{"compound": "amorphous SiO2 with 4.1 OH per 100 Å² of surface", "system": "reaction O-[C4H12NSi]* + CoCp2 → O-Co(C5H5)* + [C4H12NSi]C5H5 (CoCp2 = bis(cyclopentadienyl)cobalt) at a full inhibitor layer of bis(dimethylamino)dimethylsilane (bound by SiMe2(NMe2)2 + H* → SiC4H12N* + C2H7N; 2.1 per nm²), 1.45 nm² cell, gas at 10 Pa", "method": "transition-state theory on rev-vdW-DF2//r2SCAN+rVV10", "remark": "not checked against measurements; from a constrained structure, not a true saddle; its electronic state is in doubt; one patch of a glass that a learned potential made; the final products' energy is unknown; the slab has a lower form; with estimated vibrations", "log10 of the net rate per site in s⁻¹ at 150 °C, ignoring competing reactions": -46.9, "log10 of the net rate per site in s⁻¹ at 250 °C, ignoring competing reactions": -38.1, "log10 of the net rate per site in s⁻¹ at 350 °C, ignoring competing reactions": -32.1}
{"compound": "amorphous Si3N4 surface with 4.3 NH2 nm⁻² and 4.3 NH nm⁻²", "system": "reaction N-H* + MoO2Cl2 → N-MoO2Cl* + HCl at a full inhibitor layer of dichlorodimethylsilane (bound by SiMe2Cl2 + H* → SiC2H6Cl* + HCl; 2.6 per nm²), 1.16 nm² cell, gas at 10 Pa", "method": "transition-state theory on r2SCAN+rVV10", "remark": "not checked against measurements; its edge-sharing tetrahedra may be unusually reactive; one patch of a glass that a learned potential made; the slab has a lower form; with estimated vibrations", "log10 of the net rate per site in s⁻¹ at 250 °C, ignoring competing reactions": -5.9, "log10 of the net rate per site in s⁻¹ at 400 °C, ignoring competing reactions": -4.9, "log10 of the net rate per site in s⁻¹ at 550 °C, ignoring competing reactions": -4.3}
{"compound": "bare (110) face of tungsten", "system": "reaction [C2H6N]* + Hf(NEtMe)4 → NEtMe* + [C2H6N]Hf(NEtMe)3 (Hf(NEtMe)4 = tetrakis(ethylmethylamido)hafnium) at a full inhibitor layer of bis(dimethylamino)dimethylsilane (bound by SiMe2(NMe2)2 → SiC4H12N* + C2H6N*; 1.3 per nm²), 1.48 nm² cell, gas at 10 Pa", "method": "transition-state theory on r2SCAN+rVV10", "remark": "not checked against measurements; from a constrained structure, not a true saddle; the final products' energy is unknown; with estimated vibrations", "log10 of the net rate per site in s⁻¹ at 150 °C, ignoring competing reactions": -33.6, "log10 of the net rate per site in s⁻¹ at 250 °C, ignoring competing reactions": -28.6, "log10 of the net rate per site in s⁻¹ at 350 °C, ignoring competing reactions": -25.1}
{"compound": "amorphous Al2O3 with 7.2 OH per nm²", "system": "reaction O-H* + AlMe3 → O-AlMe2* + CH4 (AlMe3 = trimethylaluminium) at a full inhibitor layer of acetic acid (bound by AcOH + OH* → C2H3O2* + H2O; 5.4 per nm²), less one molecule per cell,, 1.11 nm² cell, gas at 10 Pa", "method": "transition-state theory on rev-vdW-DF2//r2SCAN+rVV10", "remark": "not checked against measurements; an unconfirmed saddle; one patch of a glass that a learned potential made; the reference layer relaxed to a lower form; the slab has a lower form; with estimated vibrations", "log10 of the net rate per site in s⁻¹ at 150 °C, ignoring competing reactions": 1.1, "log10 of the net rate per site in s⁻¹ at 250 °C, ignoring competing reactions": 0.6, "log10 of the net rate per site in s⁻¹ at 350 °C, ignoring competing reactions": 0.2}
{"compound": "bare (0001) face of ruthenium", "system": "reaction [C2H5S]* + HfCp(NMe2)3 → NMe2* + [C2H5S]Hf(C5H5)(NMe2)2 (HfCp(NMe2)3 = (cyclopentadienyl)tris(dimethylamido)hafnium) at a full inhibitor layer of diethyl sulfide (bound by Et2S → C2H5S* + C2H5*; 2.5 per nm²), 1.57 nm² cell, gas at 10 Pa", "method": "transition-state theory on optB88-vdW//r2SCAN+rVV10", "remark": "not checked against measurements; with estimated vibrations", "log10 of the net rate per site in s⁻¹ at 150 °C, ignoring competing reactions": -28.2, "log10 of the net rate per site in s⁻¹ at 250 °C, ignoring competing reactions": -24.2, "log10 of the net rate per site in s⁻¹ at 350 °C, ignoring competing reactions": -21.4}